Simulation summary

Crystal & Symmetry & Case & Functional & Net magnetic moment [μB per atom] \\
\hline
orthorhombic VZnO3 & Pnma & (001) face, film thickness 5.0 Å & HSEsol & 0.20 \\
rhombohedral CrAuTe2 & R-3m & - & AM05 & 0.75 \\